Calculated properties

## free-standing (101) slab of polar orthorhombic (Pca21) HfO2 with 8 cation layers, c-axis polarization, substitution of 2 Cl for one O on both sides of the slab (1 per side, cell area 36 Å²)
r2SCAN+rVV10 results
remark: not checked against measurements; it may have no barrier to the lower form; only metastable
polar displacement at the film center normalized to the bulk value (along the bulk polar direction): 48 %
magnitude of the in-plane cation off-centering relative to the anions at the slab center: 0.137 Å
polar cation shift u⊥ w.r.t. anions (film center, toward the + face): 0.062 Å